Calculated properties

formula & functional & result \\
\hline
Fm-3m Li2O(111) on Fm-3m SrF2(111) & r2SCAN+rVV10 with HSE06 band edges & valence band discontinuity ΔE_v (positive if higher in Li2O) 4.80 eV; conduction band discontinuity ΔE_c (positive if higher in Li2O) 2.40 eV \\
mercuric fluoride (110) (Fm-3m)/calcium stannate (100) (Pnma) heterostructure & r2SCAN+rVV10 with HSE06 band edges & valence band discontinuity ΔE_v (positive if higher in HgF2) -1.69 eV; conduction band discontinuity ΔE_c (positive if higher in HgF2) -3.41 eV \\